DFT results

Within rev-vdW-DF2, CH3N(CH3)CHC(CH3)O adsorbed on Al/Cu-terminated η2-CuAl (001) (b < c < a axis convention) is found to have a net Bader charge of the adsorbate of -1.00 e, a ΔΦ_ads at an area of 1.23 nm² per adsorbate of -0.90 eV and a largest harmonic frequency of the adsorbed species of 3060 cm⁻¹.
atomic O coadsorbed with 1.8 preadsorbed CH2CHCH2 per nm² on Ir(211) (A = 1.09 nm²) was studied in rev-vdW-DF2, where its net Bader charge of the adsorbate equals -0.77 e, its adsorption-induced work function shift Δφ equals 0.27 eV and its largest harmonic frequency of the adsorbed species equals 568 cm⁻¹.
Within rev-vdW-DF2, MoCl5 adsorbed on Mo(321) precovered with 10.8 NH per nm² (1.11 nm² cell) (remark: the layer rearranges into a higher form than its reference, and a lower one may exist) is found to have a net Bader charge of the adsorbate of -1.74 e, an adsorption-induced work function shift Δφ of 2.12 eV and a largest harmonic frequency of the adsorbed species of 316 cm⁻¹.
Within rev-vdW-DF2, Ni(dmap) adsorbed on Ni/Si-terminated NiSi(111) precovered with 10.4 O per nm² (1.54 nm² cell, dmap: 1-dimethylamino-2-propoxide) (remark: the surface itself rearranges; the layer rearranges into a lower form than its reference; the layer has a lower arrangement that the search missed; may include a further rebuilding of the surface) is found to have a net Bader charge of the adsorbate of -0.50 e, an adsorption-induced work function shift Δφ of -1.61 eV and a largest harmonic frequency of the adsorbed species of 3072 cm⁻¹.